{"formula": "two-layer SnSSe on SnSe2 heterostructure in the AbC CaB stacking, with Se-Sn-S sequence from the bottom in the top layer", "case": "sites lettered from the bottom, anions in capitals, strained to a common lattice", "xc": "HSE06-D3(BJ) on r²SCAN+rVV10 geometries", "remark": "not checked against measurements", "electrostatic potential difference (vacuum above minus vacuum below) [mV]": -311.8}